Calculated properties

According to r2SCAN meta-GGA, interstitial Cu in amorphous WO$_{3}$ (charge state +2, averaged over cells) (remark: a learned potential made the glass) has a host strain energy at the start of the migration path of 0.70 eV.